Computed values

| Formula | Space group | System | Method | Formation energy [eV per atom] |
|---|---|---|---|---|
| Tc2V3C3 | I4/mmm, no. 139 | - | DFT-r2SCAN | -0.5 |
| NiNbTa2P2S2 | R3m, no. 160 | - | DFT-PBEsol | -0.9 |
| VSn2O5 | P2_1/c, no. 14 | - | r²SCAN+U+rVV10 | -2.1 |
| SnCu4Te4 | P1, no. 1 | - | r²SCAN+rVV10 | -0.1 |
| Mg4HfN4 | Pnnm | - | r²SCAN+rVV10 | -1.2 |
| Ag3K3As2 | R-3m, no. 166 | - | r²SCAN+rVV10 | -0.4 |
| NiW3Ti2 | P4/mmm, no. 123 | - | BEEF-vdW | -0.2 |
| GaCu5O3S | Pc, no. 7 | non-spin-polarized | r²SCAN+rVV10 | -0.8 |
| ZnAg5Cs5As4 | P2/m, no. 10 | - | r²SCAN+rVV10 | -0.4 |
| Nb2TiO3 | P4/mmm, no. 123 | - | r²SCAN+U | -2.4 |
| Zr3O2 | P6/mmm | no spin | DFT-r2SCAN | -2.3 |
| KInSe2 | R-3m | - | DFT-r2SCAN | -1.1 |
| Pt3Pd5Mn | P31m, no. 157 | - | DFT-r2SCAN | -0.2 |
| Hg2MgAs2 | P4_2/nmc, no. 137 | - | r²SCAN+rVV10 | -0.1 |
| ZnNiTiO(PO4)2 | Pnma | - | r²SCAN+U | -2.4 |
| WFe6O12 | R-3, no. 148 | - | DFT-r2SCAN | -1.7 |